First-principles data

Calculations on polar orthorhombic (Pca21) HfO2 with Lu on 6.25% of the cation sites and Ta on 6.25% of the cation sites (stress-free, one quasi-random Hf28Lu2Ta2O64 cell, uniform polarization reversal with the polar and spacer layers swapping roles) with HSE06 on r2SCAN+rVV10 geometries (remark: not checked against measurements; may be too low, as this method's own top may lie elsewhere; another path to the same state is lower) yield a polarization reversal barrier of 39.3 meV per formula unit.
Calculations on wurtzite Al0.75Sc0.25N with Mg on 12.5% of the cation sites and compensating vacancies on 4.17% of the N sites (stress-free, one quasi-random Al30Sc12Mg6N46 cell, lowest unconstrained path found for polarization reversal in 48 formula units) with DFT-LDA (remark: not checked against measurements) yield a polarization reversal barrier of 10.8 meV per formula unit.